Computed values

When near-interfacial V_O defect containing 2 added H atoms, a-Al₂O₃ on a-SiO₂ (1.7 Å into the a-SiO₂ from interface 1) is calculated with TASK (remark: one site in one model; the passivant doesn't stay bonded at the defect; includes a wider rearrangement of the stack; an unsure charge correction; the same calculation in HSE06 missed its lab check), the defect level (+4/+2) above E_V of a-Al₂O₃ is 0.71 eV.